Simulation summary

| Crystal | Symmetry | Case | Method | Result |
|---|---|---|---|---|
| NbTi2Sn2S10 | C2/m | sheet, 2 layers | r2SCAN+D3(BJ) | cleaving energy 0.37 J m-2 |
| ZnLaCa | I4mm, no. 107 | (110) slab, 7.6 Å film | SG4 | density of states within about 0.2 eV of the Fermi energy 1.186 states/eV per atom |
| CaTeO4 | P2/c, no. 13 | - | HSE06 | theoretical widest gap in the density of states around EF 3.985 eV; theoretical electronic gap between occupied and empty levels 3.985 eV |
| Cd2TlRbK2Si2S8 | P222, no. 16 | - | r2SCAN | volume per atom 24.9 Å³/atom |